crystal, symmetry, theory, result
tetragonal Ta₃Pt₄, I4/mmm, DFT-r2SCAN, nearest neighbours (Ta–Pt) 2.70 Å; nearest neighbours (Pt–Pt) 2.74 Å
orthorhombic MgAu₅Zn₆, Immm, DFT-r2SCAN, nearest neighbours (Au–Zn) 2.66 Å; nearest neighbours (Mg–Au) 2.85 Å
La8RuZn2, C2/m, DFT-r2SCAN, nearest neighbours (La–Ru) 2.70 Å; nearest neighbours (La–Zn) 3.10 Å
orthorhombic PdRhO₃, Cmmm, DFT-r2SCAN, nearest neighbours (Pd–O) 1.93 Å; nearest neighbours (Rh–O) 1.96 Å
PdP4F12, I-43m, r²SCAN+rVV10, nearest neighbours (P–F) 1.56 Å; nearest neighbours (Pd–P) 2.25 Å
orthorhombic Ba₆Bi₃O, Cmc2₁, r²SCAN+rVV10, nearest neighbours (Ba–O) 2.50 Å; nearest neighbours (Ba–Bi) 3.47 Å
orthorhombic ordered La₂Se₀.₅S₂.₅, Immm, r²SCAN+rVV10, nearest neighbours (La–S) 2.80 Å; nearest neighbours (La–Se) 3.02 Å
Tl2AgGeCl5, Cmc21, r²SCAN+rVV10, nearest neighbours (Ge–Cl) 2.35 Å; nearest neighbours (Ag–Cl) 2.52 Å; nearest neighbours (Tl–Cl) 3.06 Å
orthorhombic Ba₂Ag₅Sn₃, Ibam, DFT-r2SCAN, nearest neighbours (Ag–Sn) 2.76 Å; nearest neighbours (Ba–Ag) 3.49 Å
triclinic Cu₂CoTi₃(PO₄)₆, P1, r²SCAN+U, nearest neighbours (P–O) 1.48 Å; nearest neighbours (Ti–O) 1.86 Å; nearest neighbours (Co–O) 1.98 Å; nearest neighbours (Cu–O) 2.00 Å
rhombohedral Ni₇P₃, R3̄, DFT-r2SCAN, nearest neighbours (Ni–P) 2.12 Å
rhombohedral Mn₃V₃Se₈, R3̄m, DFT-r2SCAN, nearest neighbours (Mn–Se) 2.47 Å; nearest neighbours (V–Se) 2.57 Å
orthorhombic ordered ZrSI₀.₅Br₀.₅, Pmm2, r²SCAN+rVV10, nearest neighbours (Zr–S) 2.54 Å; nearest neighbours (Zr–Br) 2.74 Å; nearest neighbours (Zr–I) 2.93 Å
trigonal S, P3₂21, r²SCAN+rVV10, nearest neighbours (S–S) 2.06 Å
monoclinic RbTlGeOSe₂, C2/m, r²SCAN+rVV10, nearest neighbours (Ge–O) 1.84 Å; nearest neighbours (Ge–Se) 2.29 Å; nearest neighbours (Tl–Se) 2.96 Å; nearest neighbours (Rb–O) 3.05 Å
monoclinic ordered Hf₂NiSb₀.₅As₀.₅, Pm, DFT-r2SCAN, nearest neighbours (Ni–As) 2.43 Å; nearest neighbours (Ni–Sb) 2.52 Å; nearest neighbours (Hf–Ni) 2.58 Å
monoclinic Gd₃Si₂S₈Br, C2/c, DFT-r2SCAN, nearest neighbours (Si–S) 2.11 Å; nearest neighbours (Gd–Br) 2.86 Å; nearest neighbours (Gd–S) 2.86 Å
tetragonal TaNi₂Al₃, P4/mmm, DFT-r2SCAN, nearest neighbours (Ni–Al) 2.47 Å; nearest neighbours (Ta–Ta) 2.86 Å
ZrW2O8, C2/m, r²SCAN+rVV10, nearest neighbours (W–O) 1.76 Å; nearest neighbours (Zr–O) 2.07 Å
tetragonal BaBeH₄, P4₂/nmc, DFT-r2SCAN, nearest neighbours (Be–H) 1.43 Å; nearest neighbours (Ba–H) 2.76 Å
monoclinic ordered W₀.₅Mo₀.₅Rh₂, C2/m, DFT-r2SCAN, nearest neighbours (Mo–Rh) 2.71 Å; nearest neighbours (W–Rh) 2.71 Å
tetragonal Zr₂Ru₅Si₂Sb, P4/mbm, DFT-r2SCAN, nearest neighbours (Ru–Si) 2.37 Å; nearest neighbours (Ru–Sb) 2.73 Å; nearest neighbours (Zr–Si) 2.77 Å
MgPt8, I4/mmm, DFT-r2SCAN, nearest neighbours (Pt–Pt) 2.74 Å; nearest neighbours (Mg–Pt) 2.75 Å
LiTl2CeBr6, P21/c, r²SCAN+U, nearest neighbours (Li–Br) 2.74 Å; nearest neighbours (Ce–Br) 2.91 Å; nearest neighbours (Tl–Br) 3.33 Å